Calculated properties

Task: estimate the DFT-r2SCAN result for Ti(PO<sub>4</sub>)F in C2/c, no. 15.
Answer: elastic constant (C46) -6.3 GPa

Q: What does r2SCAN+U give for Sr<sub>3</sub>LaFe<sub>2</sub>O<sub>8</sub> in Amm2, no. 38?
A: The elastic constant (C44) is 78.5 GPa, the elastic constant (C55) is 77.4 GPa and the elastic constant (C66) is 76.5 GPa.

Task: estimate the DFT-r2SCAN result for Mg<sub>3</sub>Pd<sub>4</sub>Ga<sub>4</sub> in Immm, no. 71.
Answer: elastic constant (C11) 102 GPa, elastic constant (C12) 79.5 GPa, elastic constant (C13) 85.4 GPa, elastic constant (C22) 116 GPa, elastic constant (C23) 114 GPa and elastic constant (C33) 136 GPa

Task: estimate the DFT-r2SCAN result for Mg<sub>2</sub>Zn<sub>2</sub>Ga<sub>7</sub> in C2/m, no. 12.
Answer: elastic constant (C11) 120 GPa, elastic constant (C12) 34.5 GPa, elastic constant (C13) 39.7 GPa, elastic constant (C22) 116 GPa, elastic constant (C23) 32.8 GPa and elastic constant (C33) 75.1 GPa

Q: What does DFT-r2SCAN give for Sr<sub>2</sub>(O<sub>2</sub>)F<sub>2</sub> in C2/m, no. 12?
A: The elastic constant (C44) is 43.3 GPa, the elastic constant (C55) is 35.8 GPa, the elastic constant (C66) is 32.7 GPa, the elastic constant (C15) is 4.9 GPa, the elastic constant (C25) is -3.0 GPa and the elastic constant (C35) is 7.2 GPa.

Q: What does DFT-r2SCAN give for SrMg<sub>3</sub> in R-3m, no. 166?
A: The elastic constant (C11) is 52.0 GPa, the elastic constant (C12) is 19.2 GPa, the elastic constant (C13) is 15.2 GPa, the elastic constant (C33) is 59.6 GPa, the elastic constant (C44) is 18.9 GPa and the elastic constant (C14) is 2.3 GPa.

Q: What does DFT-r2SCAN give for MnCuAu<sub>4</sub> in C2/m, no. 12?
A: The elastic constant (C44) is 49.4 GPa, the elastic constant (C55) is 29.7 GPa, the elastic constant (C66) is 63.2 GPa, the elastic constant (C15) is -12.4 GPa, the elastic constant (C25) is -1.6 GPa and the elastic constant (C35) is 12.3 GPa.

Task: estimate the r2SCAN+rVV10 result for Zn<sub>3</sub>InAlSe<sub>6</sub> in R3, no. 146.
Answer: elastic constant (C11) 78.7 GPa, elastic constant (C12) 34.3 GPa, elastic constant (C13) 24.3 GPa, elastic constant (C33) 104 GPa, elastic constant (C44) 21.7 GPa and elastic constant (C14) 0.0 GPa

Q: What does r2SCAN+U give for PrMnGeO<sub>5</sub> in P-1, no. 2?
A: The elastic constant (C44) is 51.9 GPa, the elastic constant (C55) is 66.3 GPa, the elastic constant (C66) is 55.9 GPa, the elastic constant (C14) is 4.6 GPa, the elastic constant (C15) is -0.6 GPa and the elastic constant (C16) is -22.4 GPa.

Task: estimate the DFT-r2SCAN result for K<sub>7</sub>CaLu<sub>2</sub>B<sub>15</sub>O<sub>30</sub> in R32, no. 155.
Answer: elastic constant (C11) 72.3 GPa, elastic constant (C12) 26.4 GPa, elastic constant (C13) 36.0 GPa, elastic constant (C33) 80.0 GPa, elastic constant (C44) 37.4 GPa and elastic constant (C14) 20.7 GPa

Task: estimate the DFT-r2SCAN result for Y2RhGa in P21/m.
Answer: elastic constant (C44) 25.4 GPa, elastic constant (C55) 16.4 GPa, elastic constant (C66) 30.3 GPa, elastic constant (C15) -0.9 GPa, elastic constant (C25) 3.7 GPa and elastic constant (C35) -2.0 GPa

Q: What does r2SCAN+rVV10 give for C3H8O6P2Zn in P21/c?
A: The elastic constant (C11) is 54.1 GPa, the elastic constant (C12) is 30.4 GPa, the elastic constant (C13) is 21.3 GPa, the elastic constant (C22) is 39.1 GPa, the elastic constant (C23) is 13.5 GPa and the elastic constant (C33) is 55.9 GPa.

Task: estimate the DFT-r2SCAN result for CuAl<sub>2</sub>Se<sub>3</sub>S in P1, no. 1.
Answer: elastic constant (C44) 23.8 GPa, elastic constant (C55) 21.2 GPa, elastic constant (C66) 27.9 GPa, elastic constant (C14) 0.2 GPa, elastic constant (C15) -5.2 GPa and elastic constant (C16) -3.9 GPa

Q: What does DFT-r2SCAN give for YSc<sub>5</sub>Ru<sub>4</sub> in P4/mmm, no. 123?
A: The elastic constant (C11) is 218 GPa, the elastic constant (C12) is 55.5 GPa, the elastic constant (C13) is 56.3 GPa, the elastic constant (C33) is 157 GPa, the elastic constant (C44) is 34.9 GPa and the elastic constant (C66) is 29.3 GPa.

Q: What does r2SCAN+rVV10 give for BaSr5Bi4 in C2/m?
A: The elastic constant (C46) is 0.0 GPa.

Q: What does DFT-r2SCAN give for MgCoRuSi in F-43m, no. 216?
A: The elastic constant (C11) is 317 GPa, the elastic constant (C12) is 97.4 GPa and the elastic constant (C44) is 98.3 GPa.